First-principles data

- clean (111) facet of Cu, bis(ethylcyclopentadienyl)ruthenium adsorbed on a full inhibitor layer of hexanethiol (bound by HexSH → C6H13S* + ½ H2; 6.1 per nm²), less one molecule per cell,, 1.48 nm² of surface per supercell: r2SCAN+rVV10 (remark: not checked against measurements) molecular adsorption energy (negative if bound) -0.67 eV
- clean (110) facet of W, bis(cyclopentadienyl)dimethylhafnium adsorbed on a full inhibitor layer of pyridine (bound by pyridine → C5H4N* + ½ H2; 4.7 per nm²), less one molecule per cell,, 1.48 nm² of surface per supercell: rev-vdW-DF2//r2SCAN+rVV10 (remark: not checked against measurements) molecular adsorption energy (negative if bound) -1.04 eV
- amorphous Si₃N₄ film surface with NH₂ and NH site densities of 4.3 and 4.3 nm⁻², respectively, HfI4 adsorbed on a full inhibitor layer of acetylacetone (enol) (bound by Hacac + NH2* → C5H7O2* + NH3; 3.4 per nm²), 1.16 nm² of surface per supercell: HSE06-D3(BJ)//r2SCAN+rVV10 (remark: not checked against measurements; one patch of a glass that a learned potential made; the slab has a lower form) molecular adsorption energy (negative if bound) -1.71 eV
- amorphous SiO2 with 4.1 OH per nm², tricarbonyl(cycloheptatriene)molybdenum adsorbed on a full inhibitor layer of trimethoxy(propyl)silane (bound by Si(nPr)(OMe)3 + H* → SiC5H13O2* + CH4O; 2.8 per nm²), less one molecule per cell,, 1.45 nm² cell: r2SCAN+rVV10 (remark: not checked against measurements; one patch of a glass that a learned potential made; the slab has a lower form) molecular adsorption energy (negative if bound) -0.95 eV
- H-terminated Si(110) (one H per top-layer Si atom), methylsilane adsorbed, 1.25 nm² of surface per supercell: ωB97M-V//r2SCAN+rVV10 (remark: not checked against measurements) molecular adsorption energy (negative if bound) -0.25 eV
- hydroxylated monoclinic ZrO₂(1̄11) facet bearing 4.5 bridging OH groups per square nanometer, MoCl5 adsorbed on a full inhibitor layer of acetylacetone (enol) (bound by Hacac + OH* → C5H7O2* + H2O; 3.0 per nm²), 1.33 nm² of surface per supercell: rev-vdW-DF2//r2SCAN+rVV10 (remark: not checked against measurements; includes a rearrangement of the surface; the adsorbed precursor is ionized, so this holds only at about one per cell) molecular adsorption energy (negative if bound) -0.51 eV
- bare Ru(0001), methoxo(methyl)bis(methylcyclopentadienyl)hafnium adsorbed on a full inhibitor layer of butanal (bound by butanal → C4H7O* + ½ H2; 3.8 per nm²), 1.57 nm² cell: r2SCAN+rVV10 (remark: not checked against measurements) molecular adsorption energy (negative if bound) -0.84 eV
- TiN(111) fully covered by NH groups sitting where the next N atoms would be, (dimethylamino)trimethylsilane adsorbed, 0.93 nm² of surface per supercell: r2SCAN+rVV10 (remark: not checked against measurements) molecular adsorption energy (negative if bound) -0.66 eV
- bare C54-TiSi2(001), HfCl4 adsorbed on a full inhibitor layer of aniline (bound by aniline → C6H6N* + H*; 4.5 per nm²), less one molecule per cell,, 1.57 nm² cell: r2SCAN+rVV10 (remark: not checked against measurements; the slab has a lower form) molecular adsorption energy (negative if bound) -0.85 eV
- a-Al₂O₃ slab with 7.2 surface OH per nm², MoO2Cl2 adsorbed on a full inhibitor layer of methanethiol (bound by MeSH + OH* → CH3S* + H2O; 4.5 per nm²), less one molecule per cell,, 1.11 nm² of surface per supercell: HSE06-D3(BJ)//r2SCAN+rVV10 (remark: not checked against measurements; includes a rearrangement of the surface; one patch of a glass that a learned potential made; the slab has a lower form) molecular adsorption energy (negative if bound) -1.63 eV
- amorphous HfO₂ substrate (OH density 6.7/nm²) after the Ru(EtCp)2 precursor chemisorbs on O-H* and loses one ligand as EtCpH to leave O-Ru(EtCp)*, H2 adsorbed, 1.19 nm² of surface per supercell: r2SCAN+rVV10 (remark: not checked against measurements; one patch of a glass that a learned potential made; the adsorbed molecule has a nearly broken bond; the reference surface relaxed to a lower form) molecular adsorption energy (negative if bound) -0.27 eV
- clean (111) facet of Pt, MoCl5 adsorbed on a full inhibitor layer of acetylacetone (enol) (bound by Hacac → C5H7O2* + ½ H2; 2.4 per nm²), 1.67 nm² of surface per supercell: rev-vdW-DF2//r2SCAN+rVV10 (remark: not checked against measurements) molecular adsorption energy (negative if bound) -0.68 eV
- clean (110) facet of Mo, triethylaluminium adsorbed on a full inhibitor layer of aniline (bound by aniline → C6H6N* + ½ H2; 2.6 per nm²), 1.54 nm² of surface per supercell: rev-vdW-DF2//r2SCAN+rVV10 (remark: not checked against measurements) molecular adsorption energy (negative if bound) -0.90 eV
- a-TiO₂ slab with 4.1 surface OH per nm², RuO4 adsorbed, 1.46 nm² of surface per supercell: HSE06-D3(BJ)//r2SCAN+rVV10 (remark: not checked against measurements; one patch of a glass that a learned potential made) molecular adsorption energy (negative if bound) -0.60 eV
- a-WO₃ with 4.1 OH/nm² (W native oxide model), MoCl5 adsorbed on a full inhibitor layer of butanethiol (bound by BuSH + OH* → C4H9S* + H2O; 4.1 per nm²), 1.46 nm² of surface per supercell: rev-vdW-DF2//r2SCAN+rVV10 (remark: not checked against measurements; one patch of a glass that a learned potential made) molecular adsorption energy (negative if bound) -0.55 eV